DFT results

PBE0-D3(BJ)//ωB97X-D3(BJ) run on homogeneous gas reaction TiCl4 + SiH2 → Ti(SiH2Cl)Cl3 (bond insertion) (remark: the same calculation in ωB97M-V missed its lab check on transition metals' reaction enthalpies) finished: 298 K reaction enthalpy = -174.0 kJ mol⁻¹
HSE06 (partly with r²SCAN force constants) + T-matrix and Boltzmann transport run on cubic In2O3, Nb_In center, In site with C2 symmetry, charge state +2, free-carrier scattering neglected, defect concentration 1 × 10²⁰ cm⁻³ (remark: the same calculation in r2SCAN missed its lab check on dopants that give free carriers; the defect's scattering is probably a little low) finished: lattice contribution to thermal conductivity at room temperature including boundary scattering with Lb = 20 nm = 3.49 W m⁻¹ K⁻¹, lattice contribution to thermal conductivity at room temperature including boundary scattering with Lb = 100 nm = 5.67 W m⁻¹ K⁻¹, lattice contribution to thermal conductivity at room temperature including boundary scattering with Lb = 1000 nm = 9.41 W m⁻¹ K⁻¹
LAK run on MgIr3Si7 (#167), cell and coordinates from the r²SCAN meta-GGA finished: ballistic conductance per unit area across the (0001) plane = 0.275 ×10¹⁵ S/m², ballistic conductance per unit area across the (10-10) plane = 0.283 ×10¹⁵ S/m², ballistic conductance per unit area across the (11-20) plane = 0.283 ×10¹⁵ S/m², ballistic conductance per unit area across the (10-11) plane = 0.288 ×10¹⁵ S/m²
DFT (r2SCAN) run on β-Ga2O3, As_O center, at the O site with 3 Ga neighbors (average distance 1.91 Å), spin moment 0 μB in the +3 charge state and 1 μB in the +2 charge state, with the +3 charge state in a metastable structure (remark: it has rearranged away from the named sites; one charge is never the lowest (negative U)) finished: ΔQ (+3/+2) = 4.94 amu^½ Å, maximum atomic displacement between charge states +3 and +2 = 0.42 Å
LAK on r²SCAN geometries run on low-density a-InGaZnO4 model with ρ = 4.75 g·cm⁻³, O atom (bonded to 1 In, 1 Ga and 1 Zn at 1.78 to 2.13 Å), defect-free quenched configuration #6 (remark: such values missed their lab check; a learned potential made the glass) finished: ¹⁷O quadrupolar coupling constant C_Q = 4.95 MHz
DFT (r2SCAN) run on CoSi2 (Fm-3m), free-standing 3.07 nm thick (111) film, 30 atomic layers, both faces Si-terminated and cut 0.77 Å above the next Co layer, with 8.2 N atoms/nm² adsorbed in an ordered layer on the top face, 300 K, current along [10-1], by projection on atomic spheres (remark: the adsorbed layer is unstable against desorbing as molecules) finished: relative contribution of atomic layer 6 from the top (silicon) to the ballistic conductance = 1.0 %, relative contribution of atomic layer 7 from the top (silicon) to the ballistic conductance = 1.0 %, relative contribution of atomic layer 8 from the top (cobalt) to the ballistic conductance = 7.4 %, relative contribution of atomic layer 9 from the top (silicon) to the ballistic conductance = 1.0 %, relative contribution of atomic layer 10 from the top (silicon) to the ballistic conductance = 1.0 %, relative contribution of atomic layer 11 from the top (cobalt) to the ballistic conductance = 7.3 %
PBEsol ΔSCF on r²SCAN geometries run on alpha-quartz SiO2 (P3221), Al on Si's site next to C on Si's site, charge -1, atom: Al with 4 O at 1.73 to 1.77 Å, part of the defect (remark: such values missed their lab check, which had only other elements) finished: Al 2p binding energy minus that of aluminum substituting for silicon in charge state -1 = 0.43 eV
HSE06 on r²SCAN geometries run on a-InGaZnO (In:Ga:Zn = 2:1:1), 18 Ga atoms, defect-free quenched configuration #5 (remark: such values missed their lab check; a learned potential made the glass) finished: ⁷¹Ga C_Q magnitude averaged over all sites = 16.6 MHz, mean abs(C_Q) of ⁷¹Ga (17 sites, Ga–O CN = 4) = 16.9 MHz
ωB97M-V/SMD//B3LYP-D4 run on OH⁻ attack on an Al(OH)2(H2O)-OAl(OH)2(H2O) cluster representing Al2O3 with Al–O bond rupture in aqueous medium, 3 extra explicit H2O, [etchant] = 1 M, hydrolysis pathway (remark: this method missed its lab check; includes the metal's uptake of water; the metal may hold too few waters; forms with a further bridge, which can be much lower, were left out) finished: reactant complex (RC) electronic energy relative to infinitely separated reactants = -152.5 kJ mol⁻¹, ΔE_elec(TS, Al–O cleavage) vs. separated reactants = -122.3 kJ mol⁻¹, electronic energy of the product complex relative to the isolated reactants = -135.0 kJ mol⁻¹
rev-vdW-DF2 run on toluene adsorbed on bare Cu(111), coverage 1.14 per nm², intact (remark: the same calculation in r2SCAN+rVV10 missed its lab check) finished: adsorption energy (negative if bound) = -0.68 eV
LAK on r²SCAN geometries run on a-InGaZnO (In:Ga:Zn = 1:1:4), Zn atom (bonded to 4 O at 1.86 to 2.12 Å), defect-free quenched configuration #2 (remark: such values missed their lab check; a learned potential made the glass) finished: ⁶⁷Zn NQCC (C_Q) = 34.7 MHz
r²SCAN on r²SCAN+rVV10 geometries run on hydroxylated monoclinic HfO2(-111), with 2.3 terminal OH and 2.3 bridging OH per nm², C atom (bonded to H and 2 C; one of 5 alike) of intact adsorbed SiPh(OMe)3, coverage 0.76 per nm² finished: Bader charge on C in the ground state = -0.09 e, Bader charge of C with the core hole (hole charge included) = -1.24 e, number of electrons gained by the adsorbate on core-hole formation from Bader analysis, which overestimates the charge transfer = 0.10, range of initial-state C 1s core-level shifts among like atoms (max − min) = 0.17 eV